compound & symmetry & method & formation energy [eV per atom] & measured \\
\hline
half-Heusler TiNiSb & - & BLYP & -0.4 & - \\
C40 NbSi2 & P6222 & r2SCAN+rVV10 & -0.6 & formation enthalpy = -32.1 kcal/mol (298 K) \\
orthorhombic SrHfO$_{3}$ & Pnma & GGA-PBE & -3.3 & formation enthalpy = -426.26 kcal/mol (298 K) \\
PbCl2-type ThS$_{2}$ & - & LDA & -2.1 & formation enthalpy = -627.6 kJ/mol (orthorhombic, 298 K) \\